Within transition-state theory on rev-vdW-DF2//r2SCAN+rVV10, the reaction HfCp(OMe)3 → Hf(OMe)3* + C5H5* (HfCp(OMe)3 = (cyclopentadienyl)trimethoxohafnium) on bare Cu(111) (0.88 nm² cell, gas at 10 Pa) (remark: this method missed its lab check on sticking probabilities; crowded by its periodic images; with estimated vibrations) is found to have an Arrhenius activation energy at 250 °C, relative to the adsorbed state of 0.74 eV, a log10(k/s⁻¹) from the adsorbed state at 250 °C of 5.4, a log k_b (base 10, backward reaction, s⁻¹) at 250 °C of 2.4 and a log10(r_fwd / s⁻¹) per site at 250 °C, reverse reaction neglected of -3.5.

Within transition-state theory on rev-vdW-DF2//r2SCAN+rVV10, the reaction [C4H10O3P]* + Ru(chd)(CO)3 → [C4H10O3P]Ru(chd)(CO)2* + CO (Ru(chd)(CO)3 = tricarbonyl(1,3-cyclohexadiene)ruthenium) at a full inhibitor layer of butylphosphonic acid (bound by BuPO3H2 + OH* → PC4H10O3* + H2O; 0.7 per nm²) on methylated a-SiO2 (SiOCH model) with 2.8 Si-CH3 and 1.4 OH per nm² (at a gas pressure of 10 Pa, in a 1.45 nm² simulation cell) (remark: not checked against measurements; an unconfirmed saddle; one patch of a glass that a learned potential made; the slab may have a lower form; with estimated vibrations) is found to have an Arrhenius activation energy at 250 °C, relative to the adsorbed state of 2.44 eV, a log10(k/s⁻¹) from the adsorbed state at 250 °C of -12.0, a log k_b (base 10, backward reaction, s⁻¹) at 250 °C of 3.1 and a log10 of the reaction probability per impingement at T = 250 °C of -25.3.

The reaction [C4H9S]* + Ru(C6H6)(chd) → [C4H9S]Ru(C6H6)* + chd (Ru(C6H6)(chd) = (benzene)(1,3-cyclohexadiene)ruthenium) at a full inhibitor layer of butanethiol (bound by BuSH → C4H9S* + ½ H2; 5.6 per nm²), less one molecule per cell, on bare TiN(100) slab (at a gas pressure of 10 Pa, in a 1.78 nm² simulation cell) was studied in transition-state theory on optB88-vdW//r2SCAN+rVV10 (remark: not checked against measurements; a higher saddle may lie on the way; from a constrained structure, not a true saddle; the reference layer relaxed to a lower form; with estimated vibrations), where its Arrhenius activation energy at 250 °C, relative to the adsorbed state equals 4.17 eV, its log10(k/s⁻¹) from the adsorbed state at 250 °C equals -27.1 and its log10 of the reaction probability per impingement at T = 250 °C equals -38.3.

The reaction O-H* + SiH2Cl2 → O-SiH2Cl* + HCl on amorphous Al2O3 with 7.2 OH per nm² (1.11 nm² cell, gas at 10 Pa) was studied in transition-state theory on ωB97M-V//r2SCAN+rVV10 (remark: r2SCAN+rVV10 missed its lab check on sticking probabilities; includes a surface proton's move; one patch of a glass that a learned potential made; other bonds change too; the saddle covers only part of the step; the slab has a lower form), where its Arrhenius activation energy at 250 °C, relative to the adsorbed state equals 0.16 eV and its log10(k/s⁻¹) from the adsorbed state at 250 °C equals 11.1.

Within transition-state theory on rev-vdW-DF2//r2SCAN+rVV10, the reaction HfCl4 → HfCl3* + Cl* at a full inhibitor layer of 1-hexyne (bound by BuCCH → C6H9* + ½ H2; 6.3 per nm²) on bare Ru(0001) (1.57 nm² cell, gas at 10 Pa) (remark: not checked against measurements; from a constrained structure, not a true saddle; the inhibitors move aside, over an unknown barrier; with estimated vibrations) is found to have an Arrhenius activation energy at 250 °C, relative to the adsorbed state of 6.51 eV, a log10(k/s⁻¹) from the adsorbed state at 250 °C of -50.8 and a log10 of the reaction probability per impingement at T = 250 °C of -65.5.

The reaction Ru(tmm)(CO)3 → Ru(tmm)(CO)2* + CO* (Ru(tmm)(CO)3 = tricarbonyl(trimethylenemethane)ruthenium) at a full inhibitor layer of butanal (bound by butanal → C4H7O* + ½ H2; 4.0 per nm²) on W(110) (clean surface) (at a gas pressure of 10 Pa, in a 1.48 nm² simulation cell) was studied in transition-state theory on r2SCAN+rVV10 (remark: not checked against measurements; the inhibitors move aside, over an unknown barrier; with estimated vibrations), where its Arrhenius activation energy at 250 °C, relative to the adsorbed state equals 0.96 eV, its log10 of the forward prefactor in s⁻¹ at 250 °C, with the adsorbed state as the initial state equals 10.4, its log10(k/s⁻¹) from the adsorbed state at 250 °C equals 1.2, its log k_b (base 10, backward reaction, s⁻¹) at 250 °C equals 3.5 and its log10(r_fwd / s⁻¹) per site at 250 °C, reverse reaction neglected equals -9.1.

Within transition-state theory on HSE06-D3(BJ)//r2SCAN+rVV10, the reaction O-H* + MoO2Cl2 → O-MoO2Cl* + HCl on Si(100)-2×1 fully covered by H–Si–Si–OH dimers with the same orientation along the row (at a gas pressure of 10 Pa, in a 1.18 nm² simulation cell) (remark: r2SCAN+rVV10 missed its lab check on sticking probabilities) is found to have an Arrhenius activation energy at 250 °C, relative to the adsorbed state of 0.63 eV, a log10(k/s⁻¹) from the adsorbed state at 250 °C of 6.8, a log k_b (base 10, backward reaction, s⁻¹) at 250 °C of 10.4 and a log10 of the reaction probability per impingement at T = 250 °C of -2.2.

Within transition-state theory on optB88-vdW//r2SCAN+rVV10, the reaction N-H* + SiH3(nBu) → N-SiH2(nBu)* + H2 (SiH3(nBu) = butylsilane) on amorphous Si3N4 with 4.3×10¹⁴ cm⁻² NH2 and 4.3×10¹⁴ cm⁻² NH (at a gas pressure of 10 Pa, in a 1.16 nm² simulation cell) (remark: r2SCAN+rVV10 missed its lab check on sticking probabilities; its edge-sharing tetrahedra may be unusually reactive; one patch of a glass that a learned potential made; the slab has a lower form) is found to have an Arrhenius activation energy at 250 °C, relative to the adsorbed state of 1.46 eV, a log10(k/s⁻¹) from the adsorbed state at 250 °C of -2.5, a log k_b (base 10, backward reaction, s⁻¹) at 250 °C of -7.9 and a log10 of the reaction probability per impingement at T = 250 °C of -13.1.

Within transition-state theory on optB88-vdW//r2SCAN+rVV10, the reaction O-H* + Hf(NMe2)4 → O-Hf(NMe2)3* + HNMe2 (Hf(NMe2)4 = tetrakis(dimethylamido)hafnium) at a full inhibitor layer of butylphosphonic acid (bound by BuPO3H2 + OH* → PC4H10O3* + H2O; 3.3 per nm²), less one molecule per cell, on a-HfO2 with an OH site density of 6.7 sites/nm² (at a gas pressure of 10 Pa, in a 1.19 nm² simulation cell) (remark: not checked against measurements; one patch of a glass that a learned potential made; with estimated vibrations) is found to have an Arrhenius activation energy at 250 °C, relative to the adsorbed state of 0.17 eV, a log10(k/s⁻¹) from the adsorbed state at 250 °C of 6.9 and a log10 of the reaction probability per impingement at T = 250 °C of -0.3.

The reaction O-H* + RuCp2 → O-Ru(C5H5)* + CpH (RuCp2 = bis(cyclopentadienyl)ruthenium) on a-Ta2O5 with an OH site density of 4.7 sites/nm² (at a gas pressure of 10 Pa, in a 1.27 nm² simulation cell) was studied in transition-state theory on HSE06-D3(BJ)//r2SCAN+rVV10 (remark: r2SCAN+rVV10 missed its lab check on sticking probabilities; one patch of a glass that a learned potential made; the slab has a lower form), where its Arrhenius activation energy at 250 °C, relative to the adsorbed state equals 1.53 eV, its log10(k/s⁻¹) from the adsorbed state at 250 °C equals -2.7, its log k_b (base 10, backward reaction, s⁻¹) at 250 °C equals 9.8 and its log10 of the reaction probability per impingement at T = 250 °C equals -11.0.

Within transition-state theory on r2SCAN+rVV10, the reaction C6H6N* + H2O → aniline + OH* at a full inhibitor layer of aniline (bound by aniline + OH* → C6H6N* + H2O; 2.7 per nm²) on a-TiO2 with an OH site density of 4.1 sites/nm² (at a gas pressure of 10 Pa, in a 1.46 nm² simulation cell) (remark: this method missed its lab check on layers' densities and losses; a lower path may exist; one patch of a glass that a learned potential made) is found to have an Arrhenius activation energy at 250 °C, relative to the adsorbed state of 0.44 eV, a log10 of the forward prefactor in s⁻¹ at 250 °C, with the adsorbed state as the initial state of 12.6, a log10(k/s⁻¹) from the adsorbed state at 250 °C of 8.3, a log k_b (base 10, backward reaction, s⁻¹) at 250 °C of 5.5 and a log10 of the reaction probability per impingement at T = 250 °C of -1.7.